Calculated properties

Hf-Mo-Tl-In compound Hf<sub>6</sub>Mo<sub>3</sub>Tl<sub>2</sub>In (Cmmm)
functional: r2SCAN
mean distance from Tl to its 14 nearest neighbours: 3.228 Å